Computed values

At the optB88-vdW level, neutral C at an interstitial site in O3 Pd2 in Cmmm (simulation box of 30 atoms) shows a N(E) within ~0.4 eV of EF of 0.428 states/eV per atom.
According to PBEsol, brownmillerite Ca2MnAlO5 (remark: doubtful: it relaxed to a cell whose proportions differ from the given one's by over 8%) has a N(E) within ~0.4 eV of EF of 0.090 states/eV per atom, a near-EF spin polarization of 75.67 % and a largest local spin magnetic moment μ_spin of 3.307 Bohr magnetons.